compound  case  functional  remark  segregation energy from a substitutional site in bulk Al3Sc (negative if bound) (most stable site) [eV]
Mg substituting for Al at the Σ5 (210)[001] symmetric tilt grain boundary in L12 Al3Sc  one solute atom per 1.12 nm²  r2SCAN  not checked against measurements  -0.19